DFT results

r²SCAN+rVV10 gives CaPTe3 (P2_1/c) a principal component of the electric field gradient at the calcium site of -1.10 ×10²¹ V/m², an EFG asymmetry (Ca) of 0.92, an absolute value of the nuclear quadrupole coupling constant of calcium of 1.08 MHz, a highest nuclear quadrupole resonance frequency of calcium of 0.211 MHz, a principal component of the electric field gradient at the phosphorus site of 1.44 ×10²¹ V/m² and an EFG asymmetry (P) of 0.17. r2SCAN meta-GGA gives K2O2Cl (I4/mmm) a principal component of the electric field gradient at the potassium site of -0.41 ×10²¹ V/m², an EFG asymmetry (K) of 0.49, an absolute value of the nuclear quadrupole coupling constant of potassium of 0.592 MHz, a highest nuclear quadrupole resonance frequency of potassium of 0.308 MHz, a principal component of the electric field gradient at the chlorine site of -0.39 ×10²¹ V/m² and an EFG asymmetry (Cl) of 0.12. r2SCAN meta-GGA gives InNi2Te (Pbcm) a principal component of the electric field gradient at the indium site of 7.21 ×10²¹ V/m², an EFG asymmetry (In) of 0.81, an absolute value of the nuclear quadrupole coupling constant of indium of 135 MHz, a highest nuclear quadrupole resonance frequency of indium of 21.2 MHz, a principal component of the electric field gradient at the tellurium site of 2.81 ×10²¹ V/m² and an EFG asymmetry (Te) of 0.41. r²SCAN+rVV10 predicts that HfCu2K2Te4 (C222) has a principal component of the electric field gradient at the potassium site of -0.43 ×10²¹ V/m², an EFG asymmetry (K) of 0.18, an absolute value of the nuclear quadrupole coupling constant of potassium of 0.632 MHz, a highest nuclear quadrupole resonance frequency of potassium of 0.318 MHz, a principal component of the electric field gradient at the hafnium site of 5.80 ×10²¹ V/m² and an EFG asymmetry (Hf) of 0.01. r²SCAN+rVV10 predicts that SnPbKBr5 (C2/c) has a principal component of the electric field gradient at the potassium site of 1.36 ×10²¹ V/m², an EFG asymmetry (K) of 0.09, an absolute value of the nuclear quadrupole coupling constant of potassium of 1.98 MHz, a highest nuclear quadrupole resonance frequency of potassium of 0.992 MHz, a principal component of the electric field gradient at the lead site of 14.5 ×10²¹ V/m² and an EFG asymmetry (Pb) of 0.51. r2SCAN meta-GGA predicts that RhPt3 (Pm-3m) has a principal component of the electric field gradient at the rhodium site of 0.00 ×10²¹ V/m². r2SCAN meta-GGA gives BiAu6AgBa2 (C2/m) a principal component of the electric field gradient at the bismuth site of 67.7 ×10²¹ V/m², an EFG asymmetry (Bi) of 0.85, an absolute value of the nuclear quadrupole coupling constant of bismuth of 691 MHz and a highest nuclear quadrupole resonance frequency of bismuth of 108 MHz. r2SCAN meta-GGA gives Sc2Si3 (Fdd2) a principal component of the electric field gradient at the scandium site of 0.70 ×10²¹ V/m², an EFG asymmetry (Sc) of 0.32, an absolute value of the nuclear quadrupole coupling constant of scandium of 3.73 MHz and a highest nuclear quadrupole resonance frequency of scandium of 0.791 MHz.